Computed values

At the r²SCAN+rVV10 level, triclinic Sr2Te2S5 (space group P-1) shows a Te–S nearest-neighbor distance of 2.39 Å and a Sr–S nearest-neighbor distance of 2.97 Å.
At the r²SCAN level, MgMoRu2 (space group Fm-3m) shows a Mg–Ru nearest-neighbor distance of 2.66 Å and a Mo–Ru nearest-neighbor distance of 2.66 Å.
At the r²SCAN level, LaMn2Rh3 (space group P6/mmm) shows a Mn–Rh nearest-neighbor distance of 2.56 Å and a La–Mn nearest-neighbor distance of 3.18 Å.
According to r²SCAN, cubic Ra2AcOsO6 (space group Fm-3m) has an Os–O nearest-neighbor distance of 1.97 Å, an Ac–O nearest-neighbor distance of 2.43 Å and a Ra–O nearest-neighbor distance of 3.12 Å.